First-principles data

crystal	symmetry	system	functional	remark	result
Nb4C5	I4/m	-	PET-OMAD-S (machine-learned potential)	-	second-order elastic constant C44 138.8 GPa; highest zone-center phonon frequency of the computed cell 681.3 cm^-1
Ga₅P₃As₂(112̄0) slab	R3m, #160	7.9 Å film	DFT-LDA	-	electron affinity (EA) 4.18 eV
WMoN(100) slab	I4̄m2, #119	4.2 Å film	rSCAN	-	electron work function 4.09 eV
GST-124 (GeSb₂Te₄)	R3m, #160	atomically thin sheet, 1 layer	DFT-LDA	doubtful	VBM depth below vacuum 4.83 eV